AgInS2 (silver indium sulfide) (R-3m), same cell size and shape as NaInS2 / DFT (PBEsol) (remark: doubtful: the gap is so narrow that the bands may be crossed or inverted) / calculated band gap: 0.03 eV [measured: unstrained AgInS2 (phase not stated): band gap 1.9 eV (300 K, thermal gap)]
zinc-blende ZnS (F-43m) / GW (G₀W₀@PBE) / calculated band gap: 3.36 eV [measured: band gap 3.66 eV (β)]